DFT results

compound & space group & system & functional & remark & result & expt. \\
\hline
NiSi (nickel monosilicide) & Pmmn, no. 59 & - & PBEsol & - & reflectivity at 589 nm 53.27 %; n(589 nm) 3.446; imaginary refractive index (589 nm) 3.120; n(193 nm) 1.758; imaginary refractive index (193 nm) 2.740 & NiSi (Pnma): refractive index = 1.167 (at 213.8 nm, polycrystalline film) \\
rhombohedral bismuth iron oxide & R3c, no. 161 & biaxial ε∥ = -2%, (11-20) plane & r2SCAN & doubtful & harmonic mean of the directional hole effective masses 1.393 m_e & - \\